{"compound": "Ti in place of Si at the (131) twin boundary in C54-phase TiSi2", "system": "solute density 1.37 per nm², axis labels chosen so that a < b < c", "method": "GGA-PBEsol", "remark": "not checked against measurements", "segregation energy from the same sort of site in bulk TiSi2 (negative if bound) (most stable site) [eV]": -0.97}